Computed values

Q: What does LAK on r2SCAN geometries give for an O atom (bonded to 1 In, 1 Ga and 2 Zn; 3.39 Å from the defect) at an O vacancy (charge +2; the missing O was bonded to 2 Ga and 1 Zn; nearest metals Ga at 2.3 Å, Zn at 2.6 Å, Ga at 3.0 Å, Ga at 3.4 Å and Zn at 3.4 Å) in glassy InGaZnO4 (remark: such values missed their lab check; a learned potential made the glass)?
A: The ¹⁷O C_Q is 2.04 MHz.

Task: estimate the DD-PBE0 on HSE06 geometries result for B on Si's site next to a vacancy of Si in diamond cubic Si (Fd-3m) (charge -1, spin 1, about C3v symmetry, nucleus: Si with 4 Si at 2.36 to 2.37 Å, 3.97 Å from the atom with the most spin, mean of 3 alike).
Answer: spin density integrated over the atom's Voronoi cell 0.026 electrons

Task: estimate the r2SCAN+rVV10 result for SiPh(OMe)3 adsorbed on bare Mo(110) (not dissociated, surface concentration 0.65E14 cm-2).
Answer: shortest bond from adsorbate C to surface Mo 2.17 Å, shortest bond from adsorbate O to surface Mo 2.27 Å, largest Δd(C-C) on adsorption 0.069 Å, largest change in Si–C bond distance upon adsorption -0.049 Å and largest change in Si–O bond distance upon adsorption 0.043 Å

Q: What does PBEsol + non-self-consistent spin-orbit coupling on rescaled r2SCAN geometries give for a freestanding NW (wire axis ∥ [110], D = 0.82 nm) of MoSi2 (I4/mmm, No. 139) (Mo6Si12 per period, 18 atoms in total) (remark: functionals differ widely on its moments; its moments gain little, and may vanish with more k-points)?
A: The DOS at EF is 0.629 states/(eV atom).

Q: What does r2SCAN+rVV10 on rescaled PBEsol geometries give for the close-packed B-type step (triangular microfacet) on the (111) surface of NiSi2 (fluorite structure, unreconstructed, terrace ending in a whole Si-Ni-Si layer, one layer high, from the vicinal (110) surface with terraces 4.4 Å wide, third lowest-energy edge termination in PBEsol at midway chemical potentials, whose least coordinated atom is Si with 3 neighbours, with 1 more Si atom per period than the crystal and its terraces would have) (remark: this method missed its lab check)?
A: The ledge energy per edge period with μ at the mean of its pure-element bounds is 1615 meV, the E_step per unit length (μ midway between the pure-element limits) is 424.8 meV/Å, the step formation energy per period in the Ni-rich limit (μ_Ni of pure Ni) is 1886 meV and the step formation energy per period in the Si-rich limit (μ_Si of pure Si) is 1343 meV.

Task: estimate the optB88-vdW on rev-vdW-DF2 geometries result for an ordered monolayer of the sulfonic acid C4H10O3S (R-SO3H → RSO3* + ½ H2, R = butyl) on Co(0001) (clean surface) (4.76 × 10¹⁴ molecules/cm², 1 per cell) (remark: not checked against measurements; noisy by about 0.05 eV).
Answer: work function Φ of the uncoated substrate 5.23 eV

Q: What does HSE06-D3(BJ) on r2SCAN+rVV10 geometries give for unsupported defect-free monolayer hexagonal BN carrying a single sulfur atom (permeation TS) (remark: bonds of the sheet break open)?
A: The computed Γ-point energy gap Eg in a supercell with 72 sheet atoms is 3.30 eV.

Q: What does r2SCAN+rVV10 on rescaled r2SCAN geometries give for the V_Al–O complex in Al3Ti (I4/mmm, No. 139) (minimum-energy site among the crystallographically distinct Al positions) (remark: not checked against measurements)?
A: The log10 of the vacancy-to-host-atom ratio at which half of the oxygen is trapped at 100 °C is -19.0, the log10 of the vacancy-to-host-atom ratio at which half of the oxygen is trapped at 400 °C is -10.8 and the log10 of the vacancy-to-host-atom ratio at which half of the oxygen is trapped at 800 °C is -7.0.